First-principles data

When a neutral F self-interstitial (F_{i}) in PdRb2F5 (space group P4/mmm) (32-atom supercell, referenced to the pure elements) is calculated with TM (remark: doubtful: it includes the strain energy of another functional's geometry), the formation energy is -1.28 eV.
We ran PET-OMat-S (machine-learned potential) on a neutral Mg-on-Au antisite (Mg_{Au}) in Au2ScMg (space group Fm-3m) (64-atom supercell, referenced to the pure elements) and found that its formation energy is 1.17 eV.
When a neutral Mg-site vacancy (V_{Mg}) in GaCr3Mg2S8 (space group R-3m) (28-atom supercell, referenced to the pure elements) is calculated with DFT (PBEsol) (remark: not the ground state), the formation energy is 3.79 eV.
We ran rev-vdW-DF2 on a neutral Sr vacancy (next to 1 Au, 8 Sn and 5 Sr) in Sr5Au2Sn5 (space group C2/m) (36-atom cell, from the pure elements) and found that its formation energy is 1.98 eV.
We ran r2SCAN meta-GGA on a neutral B-on-Fe antisite (B_{Fe}) (site 1 of 3) in Fe7B3 (space group P63mc) (Fe-rich case, periodic cell with 40 atoms) and found that its formation energy is 3.04 eV.
We ran DFT (PBEsol) on a neutral Pd-site vacancy (V_{Pd}) (site 2 of 5) in Pd14MnNb (space group P4/mmm) (32-atom supercell, referenced to the pure elements) and found that its formation energy is 1.45 eV.
When a neutral Ta-on-Ir antisite in TaIrSi (space group Pnma) (24-atom cell, from the pure elements) is calculated with HSE06 hybrid DFT (remark: doubtful: it includes the strain energy of another functional's geometry), the formation energy is 2.40 eV.
We ran r2SCAN meta-GGA on a neutral Cd-site vacancy (V_{Cd}) (site 2 of 3) in CdS (space group R3m) (S-rich case, periodic cell with 24 atoms) and found that its formation energy is 2.91 eV.